r2SCAN meta-GGA predicts that MnNiSi [P6_3/mmc, hexagonal] has a G of 85 GPa and a modulus of elasticity of 215 GPa.

r²SCAN+rVV10 gives CaRu2P2 [I4/mmm, tetragonal] a G of 90 GPa and a modulus of elasticity of 214 GPa.

r²SCAN+rVV10 gives Mg2ZnAs2 [P3m1, trigonal] a G of 32 GPa and a modulus of elasticity of 83 GPa.

r2SCAN meta-GGA gives RuTaO4 [C2/m, monoclinic] a G of 83 GPa and a modulus of elasticity of 223 GPa.

r2SCAN meta-GGA gives NbPd6Au [P4/mmm] a G of 69 GPa and a modulus of elasticity of 184 GPa.

r²SCAN+U gives In2V2O7 [Fd-3m] a G of 66 GPa and a modulus of elasticity of 179 GPa.

r2SCAN meta-GGA predicts that orthorhombic MnCoGe has a G of 65 GPa and a modulus of elasticity of 170 GPa.

r2SCAN meta-GGA gives PrMg5Hg2 [Immm, orthorhombic] a G of 24 GPa and a modulus of elasticity of 63 GPa.

r2SCAN meta-GGA gives AuInSe2 [I-42m, tetragonal] a G of 9 GPa and a modulus of elasticity of 23 GPa.

r²SCAN+U predicts that Li4Ni3Ti5O16 [Cm] has a G of 69 GPa and a modulus of elasticity of 178 GPa.

r2SCAN meta-GGA predicts that Li2Ni7Ga3 [Fmmm, orthorhombic] has a G of 65 GPa and a modulus of elasticity of 170 GPa.

r2SCAN meta-GGA predicts that Zn2GaO2N [Cmc2_1, orthorhombic] has a G of 60 GPa and a modulus of elasticity of 161 GPa.